First-principles data

Within PBEsol+D3(BJ), Cs2RbKCl3F (Pm) is found to have a ΔHf of -2.41 eV/atom.